Calculated properties

| Formula | Space group | Case | Functional | Result | observed |
|---|---|---|---|---|---|
| Mo2YRbO8 | Pbcn | - | r2SCAN meta-GGA | crystal density 4.19 g/cm³; energy relative to competing phases -38 meV atom⁻¹; cohesive energy of the solid 5.88 eV atom⁻¹ | - |
| alpha-As2Te3 | C2/m | - | optB86b-vdW | crystal density 6.19 g/cm³; energy relative to competing phases -11 meV atom⁻¹ | density = 6.25 g/cm³ (monoclinic) |
| LaPbNaI3Br3 | P3 | - | DFT (PBE) | crystal density 4.47 g/cm³; energy relative to competing phases 61 meV atom⁻¹; cohesive energy of the solid 3.16 eV atom⁻¹ | - |
| AlBaGe | P63/mmc | - | r2SCAN+rVV10 | crystal density 4.68 g/cm³; energy relative to competing phases -23 meV atom⁻¹; cohesive energy of the solid 3.93 eV atom⁻¹; DOS at the Fermi level 0.45 per eV per atom | - |
| BiCl3 | Pnma | - | r2SCAN+D4 | crystal density 4.92 g/cm³ | BiCl3 (Pna21): density = 4.75 g/cm³ (given as specific gravity) |
| Ru2Nb | Immm | - | DFT (PBE) | crystal density 10.69 g/cm³; energy relative to competing phases 151 meV atom⁻¹; cohesive energy of the solid 6.83 eV atom⁻¹; DOS at the Fermi level 1.40 per eV per atom | - |
| LuOCl | R-3m | - | optB86b-vdW | crystal density 6.85 g/cm³; energy relative to competing phases -107 meV atom⁻¹ | - |
| Au2BaP4 | Fddd | - | r2SCAN+rVV10 | crystal density 6.86 g/cm³; energy relative to competing phases -31 meV atom⁻¹; cohesive energy of the solid 4.00 eV atom⁻¹ | - |
| AlPdBa | P213 | - | r2SCAN meta-GGA | crystal density 5.40 g/cm³; energy relative to competing phases 2 meV atom⁻¹; cohesive energy of the solid 3.89 eV atom⁻¹; DOS at the Fermi level 0.64 per eV per atom | - |
| Co2Cd3O6 | C2/m | - | r2SCAN meta-GGA | crystal density 6.92 g/cm³; energy relative to competing phases 75 meV atom⁻¹; cohesive energy of the solid 3.92 eV atom⁻¹ | - |
| AlSCl | Pnma | - | r2SCAN+rVV10 | crystal density 2.16 g/cm³; energy relative to competing phases 30 meV atom⁻¹; cohesive energy of the solid 4.21 eV atom⁻¹ | AlSCl (orthorhombic): density = 1.87 g/cm³ |
| W5Cu6S10I6 | P1 | - | r2SCAN+rVV10 | crystal density 6.52 g/cm³; energy relative to competing phases 30 meV atom⁻¹; cohesive energy of the solid 4.50 eV atom⁻¹ | - |
| Ga2Se3 | C2/m | - | r2SCAN+D4 | crystal density 4.80 g/cm³ | - |
| BaSrCd2 | Fm-3m | - | DFT (PBE) | crystal density 5.15 g/cm³; energy relative to competing phases 3 meV atom⁻¹; cohesive energy of the solid 1.58 eV atom⁻¹; DOS at the Fermi level 0.74 per eV per atom | - |
| La3PSe3 | Pm-3m | - | r2SCAN+rVV10 | crystal density 5.18 g/cm³; energy relative to competing phases 151 meV atom⁻¹; cohesive energy of the solid 5.53 eV atom⁻¹ | - |
| MgSbSe2I | C2/m | - | r2SCAN+rVV10 | crystal density 5.19 g/cm³; energy relative to competing phases -14 meV atom⁻¹; cohesive energy of the solid 3.12 eV atom⁻¹ | - |
| OsB | P-6m2 | - | r2SCAN+rVV10 | crystal density 16.27 g/cm³; energy relative to competing phases -34 meV atom⁻¹; cohesive energy of the solid 7.71 eV atom⁻¹; DOS at the Fermi level 0.24 per eV per atom | - |
| AuNa | P63/mmc | - | r2SCAN meta-GGA | crystal density 8.60 g/cm³; energy relative to competing phases -3 meV atom⁻¹; cohesive energy of the solid 2.60 eV atom⁻¹; DOS at the Fermi level 0.27 per eV per atom | - |
| hexagonal BaTiS3 | P63/mmc | - | r2SCAN+rVV10 | crystal density 4.10 g/cm³; cohesive energy of the solid 5.24 eV atom⁻¹; DOS at the Fermi level 0.063 per eV per atom | - |
| Cs2GeBrCl3 | Aem2 | - | r2SCAN meta-GGA | crystal density 3.38 g/cm³; energy relative to competing phases 27 meV atom⁻¹; cohesive energy of the solid 3.15 eV atom⁻¹ | - |
| IrSc6Sb2 | P-62m | - | DFT (PBE) | crystal density 5.79 g/cm³; energy relative to competing phases 4 meV atom⁻¹; cohesive energy of the solid 4.95 eV atom⁻¹; DOS at the Fermi level 1.32 per eV per atom | - |
| InPtLa | P-62m | - | r2SCAN meta-GGA | crystal density 10.35 g/cm³; cohesive energy of the solid 5.11 eV atom⁻¹; DOS at the Fermi level 0.79 per eV per atom | - |
| Na2WSe4 | Pnma | - | r2SCAN+rVV10 | crystal density 4.49 g/cm³; energy relative to competing phases 53 meV atom⁻¹; cohesive energy of the solid 3.84 eV atom⁻¹ | - |
| LiCaCuSi2 | I-4m2 | - | r2SCAN meta-GGA | crystal density 3.26 g/cm³; energy relative to competing phases 75 meV atom⁻¹; cohesive energy of the solid 3.76 eV atom⁻¹; DOS at the Fermi level 0.31 per eV per atom | - |
| NbNBr2 | Imm2 | - | r2SCAN+rVV10 | crystal density 4.60 g/cm³; cohesive energy of the solid 4.40 eV atom⁻¹ | - |
| BeZr3C3 | R3m | - | DFT (PBE) | crystal density 6.31 g/cm³; energy relative to competing phases 14 meV atom⁻¹; cohesive energy of the solid 7.30 eV atom⁻¹; DOS at the Fermi level 0.14 per eV per atom | - |
| Ba3H2S2Br4 | R3m | - | r2SCAN+rVV10 | crystal density 3.89 g/cm³; cohesive energy of the solid 3.99 eV atom⁻¹ | - |
| Li12CaGe4 | Im-3 | no spin | r2SCAN meta-GGA | crystal density 1.67 g/cm³; cohesive energy of the solid 2.21 eV atom⁻¹; DOS at the Fermi level 0.625 per eV per atom | - |
| Bi3Pa5Sb | P63/mcm | - | r2SCAN+rVV10 | crystal density 13.00 g/cm³; energy relative to competing phases 33 meV atom⁻¹; cohesive energy of the solid 5.30 eV atom⁻¹; DOS at the Fermi level 1.10 per eV per atom | - |
| Li2TbAl | Fm-3m | - | DFT (PBEsol) | crystal density 4.49 g/cm³; DOS at the Fermi level 0.22 per eV per atom | - |
| Ga7Pt2Ca | I4/mmm | - | r2SCAN meta-GGA | crystal density 8.35 g/cm³; energy relative to competing phases 57 meV atom⁻¹; cohesive energy of the solid 3.87 eV atom⁻¹; DOS at the Fermi level 0.29 per eV per atom | - |
| Bi3NaO4I2 | Amm2 | - | r2SCAN meta-GGA | crystal density 7.45 g/cm³; energy relative to competing phases -16 meV atom⁻¹; cohesive energy of the solid 3.49 eV atom⁻¹ | - |